Simulation summary

Formula; Case; Theory; Remark; Quadrupole coupling C_Q of ¹⁷O [MHz]
low-density a-InGaZnO4 (ρ = 5.53 g/cm³); "O atom (bonded to 2 In, 1 Ga and 1 Zn; 3.03 Å from the defect) at an O vacancy holding one H (charge +1; as H on metal; the missing O was bonded to 1 In, 1 Ga and 1 Zn; nearest metals Ga at 1.7 Å, Zn at 2.0 Å, In at 2.3 Å, Ga at 2.8 Å and Ga at 3.3 Å)"; HSE06 on r2SCAN geometries; "such values missed their lab check; a learned potential made the glass; includes a lasting rearrangement of the glass"; -1.75